DFT results

hexagonal wurtzite Ga0.67Sc0.33N(0001) slab between the Ti-terminated (111) surfaces of two TiN electrodes shorted together, 8 cation layers thick, ordered alloy with zigzag minority-cation chains, rock-salt TiN strained to match the film, single domain by r2SCAN+rVV10 (remark: not checked against measurements) => mean out-of-plane polar cation-anion offset in the bulk 0.58 Å
IrO2/o-Hf0.5Zr0.5O2/IrO2 stack in short circuit ((001)-oriented Pca2_1 film, O-terminated (100) electrodes), 4 cation planes thick, ordered alloy, rutile IrO2 strained to fit the film, abrupt single-domain model, polarization counted from cubic fluorite, polarity named as it started by r2SCAN+rVV10 (remark: not checked against measurements) => mean out-of-plane polar cation-anion offset in the bulk 0.29 Å
a shorted capacitor of polar (Pca21) HfO2 (001) between Mo-ended MoN(0001) electrodes, 8 cation planes thick, NiAs-type MoN strained to fit the film, abrupt single-domain model, polarization counted from cubic fluorite by r2SCAN+rVV10 (remark: not checked against measurements) => mean out-of-plane polar cation-anion offset in the bulk 0.29 Å
ferroelectric Pca2_1 HfO2(001) film sandwiched between Ru(0001) electrodes under short-circuit conditions, 8-cation-layer monodomain film, sharp interfaces, hcp Ru electrodes strained to the film lattice, P referenced to cubic fluorite by r2SCAN+rVV10 (remark: not checked against measurements) => mean out-of-plane polar cation-anion offset in the bulk 0.29 Å
short-circuited metal-insulator-metal stack (metal: Al(111), insulator: wurtzite Al0.67Sc0.33N(0001)), 8 cation planes thick, ordered alloy with zigzag chains of the rarer cation, fcc Al strained to fit the film, abrupt single-domain model, with 1/3 N added for each outermost cation at its top interface, polarized toward the top interface by r2SCAN+rVV10 (remark: not checked against measurements) => mean out-of-plane polar cation-anion offset in the bulk 0.50 Å
polar o-phase (Pca21) ZrO2(001) with WSi2(110) top and bottom contacts shorted together, 8 cation planes thick, tetragonal WSi2 strained to fit the film, abrupt single-domain model, polarization counted from cubic fluorite by r2SCAN+rVV10 (remark: not checked against measurements) => mean out-of-plane polar cation-anion offset in the bulk 0.29 Å
polar tetragonal (P4mm) BaTiO3(001) slab between the (001) faces of two short-circuited aluminum electrodes, 16 cation planes thick, ending in TiO2 below and BaO above, fcc Al strained to fit the film, abrupt single-domain model, polarized away from the top interface by r2SCAN+rVV10 (remark: not checked against measurements) => mean out-of-plane polar cation-anion offset in the bulk 0.14 Å
shorted MIM structure with TaN(001) plates and a (001)-oriented Pca2_1 HfO2 insulator, d = 8 cation planes, B1-phase TaN strained to be commensurate with the film, one domain, abrupt junctions, P referred to the cubic fluorite parent phase by r2SCAN+rVV10 (remark: not checked against measurements) => mean out-of-plane polar cation-anion offset in the bulk 0.29 Å